DFT results

When RbBe2CN3 (space group C2/c) is calculated with DFT-HSE06, the calculated least direct gap is 2.43 eV.